First-principles data

| compound | space group | method | remark | result |
|---|---|---|---|---|
| cubic U4Os7Ge6 | Im-3m | DFT (r2SCAN) | - | maximum magnetic moment on an individual atom 1.82 μ_B; magnetic polarization J 0.29 T; absolute value of the spin polarization at EF 63 %; energy change from FM to the most stable non-FM ordering 33 meV per magnetic atom |
| orthorhombic Y3PdGe2 | Pnma | DFT (r2SCAN) | - | maximum magnetic moment on an individual atom 0.09 μ_B; magnetic polarization J 0.06 T; absolute value of the spin polarization at EF 11 %; energy change from FM to the most stable non-FM ordering 21 meV per magnetic atom |
| LaMnON | R-3m | DFT (r2SCAN) | - | maximum magnetic moment on an individual atom 3.56 μ_B; magnetic polarization J 0.00 T; energy change from FM to the most stable non-FM ordering -478.8 meV per magnetic atom |
| monoclinic Ca2CoFeO6 | P2_1/c | r²SCAN+U | - | maximum magnetic moment on an individual atom 3.09 μ_B; magnetic polarization J 0.77 T; absolute value of the spin polarization at EF 100 %; energy change from FM to the most stable non-FM ordering 38 meV per magnetic atom |
| cubic Zr8Fe4B | Fd-3m | DFT (PBEsol) | the magnetic order is undecided | maximum magnetic moment on an individual atom 0.49 μ_B; magnetic polarization J 0.00 T; absolute value of the spin polarization at EF 0.0 %; energy change from FM to the most stable non-FM ordering 0.0 meV per magnetic atom |
| Mn4FeCo7Si4 | Pmm2 | DFT (r2SCAN) | - | maximum magnetic moment on an individual atom 3.23 μ_B; magnetic polarization J 1.25 T; absolute value of the spin polarization at EF 100 % |
| cubic Mn4Co3Al | Im-3m | DFT (r2SCAN) | - | maximum magnetic moment on an individual atom 3.11 μ_B; magnetic polarization J 1.96 T; absolute value of the spin polarization at EF 67 %; energy change from FM to the most stable non-FM ordering 87 meV per magnetic atom |
| rhombohedral Cu3Hg(OH)6Cl2 | R-3m | DFT (r2SCAN) | - | maximum magnetic moment on an individual atom 0.68 μ_B; magnetic polarization J 0.00 T; energy change from FM to the most stable non-FM ordering -35 meV per magnetic atom |